* the reaction Al(C2H5)3* → Al(C2H5)2* + C2H5* on Al/Co-terminated CoAl(110) precovered with 2.2 CH2CHCH2 per nm², 0.91 nm² cell: harmonic transition-state theory on RPBE//rev-vdW-DF2 (remark: no saddle, as the path falls straight to the products; may be too fast, as any rise to the separated fragments isn't counted) log10 of the reactive sticking probability at 300 °C, assuming no blocking by the layer -18.4
* anatase TiO2 (space group I41/amd), Co on Ti's site, net spin 4 μB at charge -1 and 3 μB at charge -2: HSE (remark: such values missed their lab check) relaxation energy in charge state -1, from the equilibrium geometry of charge state -2 0.88 eV, electron–phonon coupling strength (Huang–Rhys factor) in charge state -1, from the geometry of charge state -2 14, ħΩ (charge -1, -1/-2 configuration coordinate) 55 meV, relaxation energy in charge state -2, from the equilibrium geometry of charge state -1 0.86 eV, electron–phonon coupling strength (Huang–Rhys factor) in charge state -2, from the geometry of charge state -1 15, ħΩ (charge -2, -1/-2 configuration coordinate) 51 meV
* amorphous In-Ga mixed oxide with a molar In-to-Ga ratio of 2:1, O atom (bonded to 1 In and 2 Ga; 2.89 Å from the defect) at interstitial H (charge -1; as H on metal; nearest metals Ga at 1.6 Å, In at 2.5 Å, In at 2.8 Å, In at 3.0 Å and Ga at 3.2 Å): r²SCAN (remark: not checked against measurements; a learned potential made the glass; usually not the lowest form at this charge; without the cell's charged background, about 0.2 eV higher per unit of positive charge; with the core hole its sign may differ) initial-state ΔBE(O 1s) vs. the O mean in the defect-free film -0.23 eV, O 1s binding energy shift in the initial-state approximation, relative to the same atom without the defect -0.10 eV
* the aqueous cleavage of the Si-N bond of Si(NHSiH3)2(NH2)-NH2 (a cluster model of silicon nitride) by H3PO4 with H3O⁺, 3 further explicit waters, etchant at 1 mol/L, its parts already together, associative path: ωB97M-V/SMD//B3LYP-D4 (remark: this method missed its lab check; ωB97M-V's Si-N barriers are far below those from measured etch rates) Gibbs energy of activation at 25 °C taken as the largest increase from the reactants or any preceding minimum 24.7 kJ mol⁻¹, log10 of the reaction rate per bond in 1/s from the Eyring equation at 25 °C with the preassociated etchant complex at 1 M 8.5
* amorphous In-Zn mixed oxide with a molar In-to-Zn ratio of 2:1, hydroxyl's O at interstitial H (charge +1): r2SCAN with a full core hole (remark: such values missed their lab check; a learned potential made the glass; some sites aren't minima in HSE06; some sites include a lasting rearrangement of the glass) onset energy E_onset of the O K absorption edge at 0.25 Mb (average of 32 site values, 1 eV broadening, calibrated against the measured ZnO peak) 533.25 eV, minimum O K-edge absorption onset over 32 sites (cross-section threshold 0.25 Mb, 1 eV broadening, calibrated to the measured ZnO peak) 532.39 eV, max E_onset of the O K edge (32 sites, σ_abs = 0.25 Mb, broadening 1 eV, aligned to exp. ZnO peak) 533.92 eV, 1σ scatter of the O K-edge XAS onset over 32 sites 0.38 eV, onset energy E_onset of the O K absorption edge at 0.25 Mb (average of the 5 sites with a first coordination shell of 2 In, 1 eV broadening, calibrated against the measured ZnO peak) 532.88 eV, ⟨E_onset⟩ of O K-edge XAS over the 10 sites bound to 2 In and 1 Zn (σ = 0.25 Mb, 1 eV smearing, energy scale set by the measured ZnO peak) 533.37 eV
* the reaction MoCl5(g) + 9/2 SiH4(g) → MoSi2(s) + 5/2 SiCl2(g) + 9 H2(g): RPBE//rev-vdW-DF2 (remark: this method missed its lab check, putting depositions too far uphill) E_elec(products) − E_elec(reactants) -1.12 eV, free energy of reaction, ΔG_r, at 200 °C and a partial pressure of 1 bar for each gas -4.81 eV, free energy of reaction, ΔG_r, at 300 °C and a partial pressure of 1 bar for each gas -5.49 eV, free energy of reaction, ΔG_r, at 400 °C and a partial pressure of 1 bar for each gas -6.20 eV
* amorphous In-Ga mixed oxide with a molar In-to-Ga ratio of 3:1, O atom (bonded to 3 In; to 2 In and 1 Ga without the defect; 3.06 Å from the defect) at interstitial H (charge +1; as a hydroxyl; nearest metals In at 2.4 Å, In at 2.6 Å, Ga at 2.8 Å, In at 2.8 Å and In at 3.0 Å): r²SCAN (remark: not checked against measurements; a learned potential made the glass; includes a lasting rearrangement of the glass; without the cell's charged background, about 0.2 eV higher per unit of positive charge; with the core hole its sign may differ) initial-state ΔBE(O 1s) vs. the O mean in the defect-free film -0.44 eV, O 1s binding energy shift in the initial-state approximation, relative to the same atom without the defect -0.49 eV
* HfZrO₄ (hafnium zirconate) (space group Pc), N_O-Sr_Hf, polar orthorhombic phase, Hf and Zr in alternate (001) planes, charge 0, spin 1/2, on the O site with 2 Hf and 1 Zr at a mean 2.11 Å, about C1 symmetry, nucleus: O with 2 Hf at 1.99 to 2.18 Å and 1 Zr at 2.12 Å, 2.72 Å from the atom with the most spin: DD-PBE0 on HSE06 geometries ¹⁷O isotropic hyperfine coupling constant -6.60 MHz, anisotropic ¹⁷O hyperfine coupling constant b (A∥ = a + 2b) -3.39 MHz, electric quadrupole interaction constant eQV_zz/h of O-17 0.93 MHz, N↑ − N↓ in the atom's Voronoi cell 0.019 electrons
* trifluoroacetylacetone (enol) adsorbed on bare monoclinic HfO2(-111), coverage 0.76 × 10¹⁴ cm⁻², molecular state: RPBE-D3//r2SCAN+rVV10 (remark: not checked against measurements; at best metastable, as a reacted form is lower in r2SCAN+rVV10) E_slab+ads − E_slab − E_ads,free -1.33 eV
* non-crystalline In–Ga–Zn oxide with [In]:[Ga]:[Zn] = 10:1:1, Zn atom (neighbours O at 1.90, 1.94, 2.02, 2.19 and 2.23 Å; nearest metal In at 2.93 Å), quenched, defect-free, sample ID 5: r2SCAN ΔSCF (remark: not checked against measurements; a learned potential made the glass) Zn 2p XPS binding energy shift vs. the mean over Zn atoms in the defect-free film -0.38 eV
* gaseous NbF4(OtBu)⁻, doublet, anion of: (tert-butoxo)tetrafluoroniobium: ωB97X-D3(BJ) q_Hirshfeld(Nb) 0.80 e, min. signed Hirshfeld charge on one F atom -0.40 e, maximum Hirshfeld partial charge among the F atoms -0.33 e, Hirshfeld charge on the tert-butoxide ligand -0.38 e, Hirshfeld spin population on the Nb atom 0.81, minimum stockholder (Hirshfeld) spin population at an individual F atom 0.01
* β-Si₃N₄(0001) surface terminated with 6.0 NH₂ and 6.0 NH per nm², band of the bend of CH bonded to two C (mixed with the C-C stretch of CH bonded to two C; the 4th highest in wavenumber of 9 such; one mode per cell) at the reacting site after the step N-H* + SiPh(OMe)3 → N-SiPh(OMe)2* + MeOH, 1.5 nm² per periodic cell: rev-vdW-DF2 (remark: not checked against measurements; the product may have lower forms) absolute IR intensity A per cell (E-field perpendicular to the surface) 0.2 km/mol